crystal  symmetry  case  functional  result
Ge5SnN8  Pm  +1% biaxial strain in the (100) plane, other dimensions held  PBE  strain-induced change in total energy 2.958 meV atom⁻¹; direction-averaged in-plane stress σip (positive for tension) 3.490 GPa
trigonal Bi6SeTe5  P3m1  +2% uniaxial strain along [1-100], other dimensions held  GFN1-xTB (tight binding)  strain-induced change in total energy 2.937 meV atom⁻¹; uniaxial stress σ (positive in tension) 1.423 GPa
HfZrO4  Pmmn  +2% biaxial strain in the (001) plane  PBEsol  strain-induced change in total energy 15.04 meV atom⁻¹; direction-averaged in-plane stress σip (positive for tension) 11.09 GPa
rutile (O2Ti)  -  +1.5% shear strain between [100] and [001]  MACE-MPA-0 (machine-learned potential)  strain-induced change in total energy 0.818 meV atom⁻¹; shearing stress 1.634 GPa
GaN  -  +1% uniaxial strain along [1-100]  GFN1-xTB (tight binding)  strain-induced change in total energy 0.597 meV atom⁻¹; uniaxial stress σ (positive in tension) 1.466 GPa
diamond (C)  -  -1% biaxial strain in the (001) plane  GFN1-xTB (tight binding)  strain-induced change in total energy 4.261 meV atom⁻¹; direction-averaged in-plane stress σip (positive for tension) -12.44 GPa
GeSi3O8  P2/m  -1% biaxial strain in the (010) plane  rigid-ion Morse (force field)  strain-induced change in total energy 2.398 meV atom⁻¹; direction-averaged in-plane stress σip (positive for tension) -4.565 GPa
Ruddlesden-Popper Sr3Fe2O6  I4/mmm  +2.4% biaxial strain in the (110) plane  PET-OMat-S (machine-learned potential)  strain-induced change in total energy 11.58 meV atom⁻¹; direction-averaged in-plane stress σip (positive for tension) 5.139 GPa
InNb2S4ScSe4  -  atomically thin sheet, +4% biaxial strain in its plane  rVV10  strain-induced change in total energy 19.22 meV atom⁻¹; mean in-plane 2D stress (positive = tensile) 1.873 N/m
monoclinic AlGaInO6Sc  Cm  +1.6% uniaxial strain along [010]  PBEsol  strain-induced change in total energy 2.148 meV atom⁻¹; uniaxial stress σ (positive in tension) 3.762 GPa
monoclinic GeN4Si2  Pm  -2.25% biaxial strain in the (010) plane  PET-OMAD-S (machine-learned potential)  strain-induced change in total energy 16.80 meV atom⁻¹; direction-averaged in-plane stress σip (positive for tension) -10.94 GPa
Ag2Cu3Se4  P-43m  +1.6% biaxial strain in the (001) plane, other dimensions held  LDA  strain-induced change in total energy 5.214 meV atom⁻¹; direction-averaged in-plane stress σip (positive for tension) 2.358 GPa
monoclinic ordered Ta0.25Nb0.75P  C2  -1% uniaxial strain along [100]  PET-OMAD-S (machine-learned potential)  strain-induced change in total energy 1.676 meV atom⁻¹; uniaxial stress σ (positive in tension) -3.447 GPa
tetragonal InN4ScY2  I4/mmm  +1% biaxial strain in the (110) plane  PET-OMAD-S+D3(BJ) (machine-learned potential)  strain-induced change in total energy 2.761 meV atom⁻¹; direction-averaged in-plane stress σip (positive for tension) 3.461 GPa
trigonal Se5Ta2Te3W2  P3m1  +1.5% biaxial strain in the (0001) plane  rev-vdW-DF2  strain-induced change in total energy 5.568 meV atom⁻¹; direction-averaged in-plane stress σip (positive for tension) 2.585 GPa
Se3TeTiW  -  atomically thin sheet, +1.5% biaxial strain in its plane  PET-OMat-S (machine-learned potential)  strain-induced change in total energy 4.492 meV atom⁻¹; mean in-plane 2D stress (positive = tensile) 1.368 N/m